Calculated properties

## unsupported (-111) nanosheet comprising 6 cationic layers of m-ZrO2 (P21/c), with 2 H2O taken up on each face, doped with 1 Si for Zr per 44 Å² cell, dopants in the outermost cation layer
r2SCAN on r2SCAN+rVV10 geometries results
remark: not checked against measurements; includes a lasting rearrangement of the host; sensitive to the arrangement of H
doping-induced shift of the dopant-side vacuum level relative to the far-side vacuum level: 0.76 eV

## hydroxylated β-Ga2O3(010), with 5.8 terminal OH and 5.8 bridging OH per nm², reaction O-GaEt2* + N2O → O-GaEt(OEt)* + N2 (oxidant's insertion; following O-H* + GaEt3 → O-GaEt2* + C2H6; the grafted Ga is bonded to one O and one OH of the surface), 1.37 nm² cell
ωB97M-V//r2SCAN+rVV10 results
remark: not checked against measurements
E_ads of the unreacted molecule (negative = bound): -0.42 eV
energy change on going from the separated reactants to the separated products: -3.73 eV
reaction energy from separated reactants to separated products, best site found: -4.33 eV
product-complex energy relative to the separated reactants (products adsorbed, not yet desorbed): -3.95 eV
desorption energy E_des (gaseous product): 0.22 eV

## Dy2O3 (dysprosium(III) oxide) [Ia-3], lithium replacing dysprosium, Wyckoff 8a site, 6-fold coordinated by O, mean neighbour distance 2.28 Å
r2SCAN with HSE06 band edges + a polaron self-interaction correction results
remark: the host's gap may be too narrow; the carriers probably lie mostly on the host's atoms; 4f levels left out
(1−/2−) charge transition level above the VBM: 1.56 eV
(1−/2−) charge transition level below the CBM: 3.89 eV

## clean NiSi(010) (Pnma setting, b the shortest axis), surface Ni atom (bonded to 4 Si, and to Cl of the adsorbate; 0.1 Å above the adsorbate-free surface's top heavy atom; one of 2 alike) beside intact adsorbed PCl3, surface coverage 0.89 nm⁻²
r2SCAN ΔSCF on r2SCAN+rVV10 geometries results
remark: its lab check passed, but had no case like this; the thin slab distorts; the surface is metastable, as it has a lower form; its calibration, in a metal, may not carry over; at best metastable, as a reacted form is lower
Ni 2p3/2 binding energy (referenced to the Fermi level, calibrated to one measured line): 852.95 eV

## (100) facet of LiF, ligand transfer F* + SiI(CH3)3 → I* + SiF(CH3)3, which hands I to a top Li atom (originally bonded to 5 F), A = 1.18 nm² per surface cell
ωB97M-V//r2SCAN+rVV10 results
remark: not checked against measurements
adsorption energy E_ads prior to reaction, with negative values for exothermic adsorption: -0.35 eV
final-state energy before desorption, relative to the separated reactants: 0.04 eV
reaction energy from the separated reactants to the separated products, in the surface's lowest form found: -0.11 eV

## zinc-blende ZnSe, complex of a missing zinc atom and a missing selenium atom, charge 0, atom: Zn with 4 Se at 2.40 to 2.49 Å, 3.9 Å from the defect
DFT (r2SCAN) results
ground-state q_Bader(Zn): 0.79 e
Bader charge difference Δq of Zn (defective minus pristine crystal): -0.01 e

## zinc-blende indium(III) arsenide, gold replacing indium, charge state 0, 2 unpaired spins, defect concentration 1e20 cm⁻³
PBEsol (partly with r2SCAN force constants) + T-matrix and Boltzmann transport results
remark: the same calculation in r2SCAN missed its lab check; leaves out scattering by the defect's spin or reorientation; from a small supercell, whose images affect the defect strongly; the host's gap nearly or wholly closes in this functional
average phonon-defect scattering rate at 0.5 THz due to force-constant changes only: 1.2 ns⁻¹
average phonon-defect scattering rate at 1 THz due to force-constant changes only: 51 ns⁻¹
average phonon-defect scattering rate at 1.5 THz due to force-constant changes only: 62 ns⁻¹
average phonon-defect scattering rate at 2 THz due to force-constant changes only: 42 ns⁻¹

## the reaction CH3C(O)O* + O* → CH2C(O)O* + OH* on Pt(111)
harmonic transition-state theory on optB88-vdW//rev-vdW-DF2 results
remark: the same calculation in rev-vdW-DF2 missed its lab check on barriers
200 °C forward rate constant per site at unit coverages, log10(k/s⁻¹): -5.8
300 °C forward rate constant per site at unit coverages, log10(k/s⁻¹): -2.6
400 °C forward rate constant per site at unit coverages, log10(k/s⁻¹): -0.4
log10(k_rev/s⁻¹) at 300 °C, per site at unit coverages: 4.1

## Co(0001) (clean surface), surface Co atom (bonded to 9 Co, and to Ru of the adsorbate; level with the adsorbate-free surface's top heavy atom; one of 3 alike) beside intact adsorbed RuCp2, surface coverage 1.19 nm⁻²
PBEsol ΔSCF on r2SCAN+rVV10 geometries results
remark: its lab check passed, but had no case like this; partly dissociated, with a bond stretched by over 18%; its calibration, in a metal, may not carry over; at best metastable, as a reacted form is lower; about the mean of a spin-split line
Co 2p3/2 binding energy (referenced to the Fermi level, calibrated to one measured line): 778.30 eV

## β-phase Si3N4(0001) at coverages of 6.0 NH2 nm⁻² and 6.0 NH nm⁻², reaction N-SiMe(NMe2)2* + NH3 → N-SiMe(NH2)(NMe2)* + HNMe2 (co-reactant's ligand exchange; following N-H* + SiMe(NMe2)3 → N-SiMe(NMe2)2* + HNMe2; the grafted Si is bonded to one NH of the surface), lateral cell size 1.50 nm²
HSE06-D3(BJ)//r2SCAN+rVV10 results
calculated thin-slab band gap including surface states before the reaction: 4.23 eV
vacuum-aligned highest occupied eigenvalue of the initial slab: -5.05 eV
energy of the slab's lowest unoccupied state relative to the vacuum level before reaction: -0.82 eV
calculated thin-slab band gap with surface states for the activated complex: 4.22 eV
calculated HOMO–LUMO gap of the thin slab after reaction (including surface states, any gaseous by-product removed): 4.26 eV
post-reaction HOMO level of the slab relative to E_vac (any gaseous by-product removed): -5.09 eV

## cubic Y2O3 [Ia-3], Al on Y's site next to Ge on Y's site, in its lowest form at each charge
hybrid DFT (HSE06) results
remark: not checked against measurements
lowest eigenvalue of the elastic dipole tensor in charge state +1, with the Fermi level at the VBM (positive for lattice expansion): -28.2 eV
median eigenvalue of Pij for q = +1 and EF = Ev (positive = lattice expansion): -22.8 eV
maximum eigenvalue of the elastic dipole tensor Pij for q = +1 and EF = E_VBM (positive = expansive): -13.1 eV

## the reaction O3* → O2* + O* on Ru(10-15) precovered with 2.2 tmm per nm², 1.35 nm² cell, tmm: trimethylenemethane
rev-vdW-DF2 results
remark: this method missed its lab check on clean surfaces' barriers; the layer has a lower arrangement that the search missed; the layer rearranges into a higher form than its reference, and a lower one may exist; the search may have missed a lower arrangement of the layer; the barrier may be far too high, as the top wasn't joined to the reactant; any barrier to entering the layer is left out; no saddle, as the path falls straight to the products; further bonds break past the saddle
maximum energy along the proposed reaction path, relative to the gas-phase reactant: -3.64 eV